First-principles data

crystal & space group & system & experimental value & functional & calculated band gap [eV] \\
\hline
SrHgPBr & Pmm2 & - & - & revPBE+D3(BJ) & 0.4 \\
cinnabar-type mercury(II) telluride & - & - & HgTe (F-43m): band gap 0.0 eV (300 K) & LDA & 0.3 \\
Sc2HfSiO7 & Cm, monoclinic & constrained to the Sc2TiSiO7 lattice & - & PBE & 4.7 \\
PdCoB2 & I-4m2, tetragonal & - & - & LDA & 0.0 \\
SnMoTe4 & P3m1, trigonal & - & - & rVV10 & 0.0 \\
zinc(II) sulfide (ZnS) & P63mc, hexagonal & P63mc configuration 1 prior to optimization & ZnS (phase not stated): band gap 3.6 eV (bulk) & WC & 2.1 \\
GaAlSb2 & P-4m2 & - & - & HSE06@PBE & 0.9 \\
Mn2ZnCuIn8 & P422, tetragonal & - & - & PW91 & 0.0 \\